DFT results

V₂ZnCeO₈ in C2/m, (112̄) slab / r2SCAN / surface energy 0.44 J/m2
GaFeSr₃O₆ in Cmmm / r2SCAN+U / net moment 0.00 μB/atom
ZnFe₅B₂ in I4/mcm, (114) slab / r2SCAN / work function 4.42 eV
HfCuRbSeS₂ in Cmcm / HSE06 / theoretical least direct gap 1.33 eV
ZrNb2N3 in P63/mmc, (10-10) surface / r2SCAN / adsorption energy of whole N2 in r2SCAN -1.83 eV
Ga₂₀MnY₁₁O₄₈ in C2 / r2SCANh / theoretical least direct gap 2.35 eV / energy above competing phases 20 meV/atom
InBrF₂ in C222₁, (100) slab / G0W0 from r2SCAN, with the vacuum from r2SCAN / ionisation energy by G0W0 9.97 eV / electron affinity by G0W0 5.84 eV
AcRh in P63/mmc / PBEsol / bulk modulus 83 GPa
Ni₁₂Y₂P₇ in P6̄ / r2SCAN+rVV10 / shear modulus 82 GPa / Young's modulus 215 GPa
NbLiNa₂O₄ in P2/c, (010) slab / r2SCAN / ionization energy 5.55 eV
Ba4Ni21Ga11 in Pmm2 / r2SCAN / energy of formation -0.26 eV/atom
FeMnNaO₄ in P1̄ / r2SCAN+U / energy of formation -1.81 eV/atom
Y₃C₄I₂ in Cmc2₁ / rev-vdW-DF2 / volume 20.6 Å³/atom
Pd₄MgCaNa₄ in Cmmm / r2SCAN / density 4.47 g/cm³ / energy above competing phases 119 meV/atom / cohesive energy 2.73 eV/atom / states at Fermi level 0.27 per eV per atom
Mo₂W₃Mg₄N₁₀H₂ in P6₃/mmc / r2SCAN+rVV10 / bulk modulus 182 GPa
GaPtLu₂ in Fm3̄m / r2SCAN / volume 20.4 Å³/atom
Ga₆Zn₄O₁₂S in I4̄3m / r2SCAN / bulk modulus 111 GPa
Nd₄Si₂O₇Te₂S in I4₁/amd / r2SCAN / volume 17.4 Å³/atom
Cd₇Pt₃ in Imm2 / r2SCAN / volume 22.1 Å³/atom
Na₂GeSe₃ in P2₁/c / perturbation theory for the dielectric response (r2SCAN) / electronic permittivity behind the polarons 4.88
RuHg₁₁Te₄S₈ in P1 / r2SCAN+rVV10 / shear modulus 11 GPa / Young's modulus 31 GPa
Sn₄RhSr in Cmcm, (130) slab / r2SCAN / work function 4.16 eV
NiCrTe4 in C2/m / r2SCAN+rVV10 / largest atomic moment 2.94 μB / magnetisation 0.00 T / size of the spin polarisation at Fermi level 0.00 % / lead of parallel spins over the best other order -31 meV per magnetic atom
GeSi11C12 in P31m / r2SCAN / energy of formation -0.24 eV/atom